* N hopping along O-Si⁴⁺-S(for O) in amorphous SiO2, model A (around 79: Si-O-Si 137° and 138°) at -3.0% strain: r2SCAN (VASP, on a learned potential's structure) energy change in the hop -2.04 eV, migration barrier 1.59 eV